| crystal | functional | remark | formation energy [eV] |
|---|---|---|---|
| fourfold-coordinated F next to Si in HfO2 at Δμ(O) = −1 eV | r2SCAN (Freysoldt) | Fermi level 2 eV below the conduction edge | 3.06 |